At the HISS level, O vacancy with 2 added F atoms near the amorphous HfO₂/amorphous SiO₂ interface (within non-crystalline SiO₂, 0.8 Å from interface no. 1) (remark: one site in one model; not checked against measurements) shows a binding energy (positive if bound) relative to 2 free F atoms (charge 0 before and after) of 9.14 eV, a binding energy (positive if bound) relative to 2 free F atoms (Fermi level at mid-gap of amorphous HfO2) of 9.14 eV and a binding energy (positive if bound) relative to 2 free F atoms (Fermi level at the CBM of amorphous HfO2) of 9.14 eV.
At the HSE06+D3(BJ) level, a V_S–2F complex near the a-HfO₂/monolayer MoS₂ interface (distance to interface 1 = 1.5 Å, in 1L-MoS₂) (remark: one site in one model; a nearby site is lower; a lower state of another sort isn't counted; a broken-symmetry spin state; not checked against measurements) shows a binding energy (positive if bound) relative to 2 free F atoms (charge -1 before and after) of 8.48 eV.
According to HISS, an O vacancy carrying 2 added F near the interface of an Al₂O₃ layer on As-terminated In₀.₅Ga₀.₅As(001) (1.0 Å into the amorphous Al₂O₃ from interface 1, the upper (001) face of In₀.₅Ga₀.₅As terminated in arsenic, against Al₂O₃) (remark: one site in one model; includes a wider rearrangement of the stack; not checked against measurements) has a binding energy (positive if bound) relative to 2 free F atoms (charge 0 before and after) of 11.19 eV, a binding energy (positive if bound) relative to 2 free F atoms (Fermi level at the VBM of In0.5Ga0.5As) of 11.19 eV, a binding energy (positive if bound) relative to 2 free F atoms (Fermi level at mid-gap of In0.5Ga0.5As) of 11.19 eV and a binding energy (positive if bound) relative to 2 free F atoms (Fermi level at the CBM of In0.5Ga0.5As) of 11.19 eV.